When the reaction HCOOH* → COOH* + H* on Rh(111) precovered with 2.5 Me-amd per nm² (1.57 nm² cell, Me-amd: N,N'-dimethylacetamidinate) is calculated with optB88-vdW//rev-vdW-DF2 (remark: not checked against measurements), the energy of reaction with all species adsorbed separately is -0.61 eV.
When the ligand transfer F* + SiCl(CH3)3 → Cl* + SiF(CH3)3, which hands Cl to a top Ga atom (originally bonded to 5 F) on fivefold site on the (01-12) surface of GaF3 (2.01 nm² slab cell) is calculated with r2SCAN+rVV10 (remark: not checked against measurements; the ligand ends on another atom), the reaction energy from the most stable bound state found to the separated products is 1.59 eV.
We ran ωB97X-D3(BJ) on the transition state of the gas-phase reaction Ru(acac)2(CO)2 + C6H5OH → Ru(OC6H5)(acac)(CO)2 + Hacac (singlet path; second reactant: a molecular model of a phenolic hydroxyl; surface modeled: an oxidised carbon mask, or a resist; Hacac: acetylacetone (enol), acac: acetylacetonate) and found that its magnitude of the imaginary vibrational frequency is 406 1/cm and its Σq_Hirshfeld (atoms of reactant 1) is 0.13 e.
We ran PBEsol ΔSCF on r2SCAN+rVV10 geometries on an O atom (bonded to H, and to 2 Pt of the surface) of intact adsorbed OH on clean (111) surface of platinum (at a coverage of 0.94/nm²) and found that its O 1s core-level binding energy (CLBE, Fermi-level reference, aligned to one measured peak) is 530.59 eV.